Calculated properties

Task: estimate the r2SCAN+rVV10//rev-vdW-DF2 result for HCOOH(ads) → HCOO(ads) + H(ads) on Ir(211) at a F precoverage of 12.8 nm⁻² (1.09 nm² cell) (remark: not checked against measurements).
Answer: reaction energy E$_{rxn}$, non-interacting separate adsorbates 0.33 eV

Q: What does r2SCAN+rVV10//rev-vdW-DF2 give for the elementary step CH$_{3}$OH* → CH$_{3}$* + OH* over Rh(211) in the presence of 2.8 preadsorbed CH$_{2}$CHCH$_{2}$ species per nm² (1.07 nm² cell) (remark: not checked against measurements; the slab's lower magnetic state isn't used)?
A: The reaction energy E$_{rxn}$, non-interacting separate adsorbates is -0.50 eV.

Q: What does RPBE//rev-vdW-DF2 give for the step RuH* + H* → Ru* + H$_{2}$* on the Al/Ru-terminated RuAl(110) surface (remark: this method puts whole depositions too far uphill)?
A: The reaction energy E$_{rxn}$, non-interacting separate adsorbates is 0.19 eV.